At the PBE level, a (100) film of HfSi (about 14 Å thick, with Zr for the outermost Hf) shows a calculated energy gap of 0.00 eV. According to GW (G₀W₀@PBE), NaLiCu2O4 (space group P-1, no. 2) has a calculated energy gap of 1.86 eV.